Calculated properties

| crystal | symmetry | functional | mn* parallel to the (001) plane [m0] | electron effective mass along c [m0] |
|---|---|---|---|---|
| SrInAs | P3m1 | r2SCAN+rVV10 | 0.28 | 0.38 |